| formula | symmetry | theory | result |
|---|---|---|---|
| Sr3C3H2 | Cmcm | r2SCAN | mean Bader charge (Sr) 1.47 e; mean Bader charge (C) -0.94 e; mean Bader charge (H) -0.79 e |
| TaKRb2Se4 | I-42m | HSE06 | calculated band gap 2.88 eV |
| YSe2 | P4/nmm | r2SCAN | mean interband ε2 from 800 to 2500 nm 0.72 |
| VInCa2O6 | P21/c | r2SCAN shifted to the HSE06 gap | refractive index at 589 nm (at 16° from c) 2.42; refractive index at 589 nm (at 51° from a) 2.45; refractive index at 589 nm (along b) 2.46 |
| AuAgLa2Si2 | P-6m2 | r2SCAN | electrons per atom (filled shells, Au 5d) 9.5; band centre from the Fermi level (filled shells, Au 5d) -5.44 eV; electrons per atom (filled shells, Si 3p) 3.3; band centre from the Fermi level (filled shells, Si 3p) -2.28 eV |
| LiBaRh2As2 | P-3m1 | r2SCAN | absorption of a small sphere in water (400 to 700 nm) 24 μm²/μm³; absorption of a small sphere in water (700 to 1350 nm) 9.8 μm²/μm³ |
| Ti2CSe | P63/mmc | r2SCAN | nearest neighbours (Ti–C) 2.17 Å; nearest neighbours (Ti–Se) 2.62 Å |
| MnTi | Pm-3m | r2SCAN | nearest neighbours (Ti–Mn) 2.62 Å |
| CuP4S3I | Cmce | r2SCAN+rVV10 | volume 24.1 Å³/atom |
| C13H13F3N2O4S | P-1 | r2SCAN+rVV10 | distance to the next valence band 0.01 eV |
| PdCuTlCl6 | C2 | HSE06 | sizes of the largest moments within atomic spheres (Cu) 0.67 μB; sizes of the largest moments within atomic spheres (Pd) 0.55 μB; sizes of the largest moments within atomic spheres (Cl) 0.19 μB |
| magnesium manganese silicate olivine | - | r2SCAN+U | elastic constant (C44) 69.7 GPa; elastic constant (C55) 61.9 GPa; elastic constant (C66) 45.8 GPa |